Simulation summary

| compound | system | theory | remark | surface diffuseness 1 − p (0 = fully specular) | surface-scattering contribution to the resistivity–thickness product per surface, thick-film limit [μΩ cm nm] | degree of diffuse electron scattering 1 - p without relaxation (0 when purely specular) | resistivity size-effect coefficient per surface, Δρ × t, thick-film limit, diffuse limit (p = 0) [μΩ cm nm] |
|---|---|---|---|---|---|---|---|
| fcc copper (100) with a clean, smooth surface | 1×1 surface unit cell | r2SCAN + Boltzmann transport | this method missed its lab check | 0.005 | 0.06 | 0.004 | 11.41 |